| Compound | Space group | Case | Functional | Result |
|---|---|---|---|---|
| YSi2 | Fddd, no. 70 | - | BEEF-vdW | DOS within ~0.4 eV of E_F 0.433 states/eV per atom |
| TaNb3BC3 | Cm, no. 8 | - | DFT-HSE06 | DOS within ~0.4 eV of E_F 0.259 states/eV per atom; highest zone-center phonon frequency of the computed cell 671.2 cm⁻¹ |
| Zr2HfTi3O2 | Imm2, no. 44 | - | DFT-PBEsol | DOS within ~0.4 eV of E_F 0.586 states/eV per atom; polycrystalline shear modulus in the Voigt-Reuss-Hill approximation 86.71 GPa; VRH-averaged elastic modulus E 218.1 GPa; highest zone-center phonon frequency of the computed cell 554.4 cm⁻¹; mixing energy relative to ZrTi2O and ZrHf2O in the Cmmm structure 10.57 meV atom⁻¹; Hill-averaged Poisson ratio 0.258 |
| Pt3Te4Se2 | R3, no. 146 | - | r2SCAN+rVV10+SOC | DOS within ~0.4 eV of E_F 0.342 states/eV per atom |
| ordered NbAs0.125P0.875 | Cmm2, no. 35 | at 6 GPa | DFT-PBEsol | DOS within ~0.4 eV of E_F 0.239 states/eV per atom |
| Zr2SSeTe2 | P3m1, no. 156 | - | LDA+SOC | DOS within ~0.4 eV of E_F 0.352 states/eV per atom |
| TaWB2 | C2, no. 5 | - | r2SCAN+SOC | DOS within ~0.4 eV of E_F 0.315 states/eV per atom |
| Ba3Lu2O7 | I4/mmm, no. 139 | at 12 GPa | DFT-PBEsol | DOS within ~0.4 eV of E_F 0.637 states/eV per atom |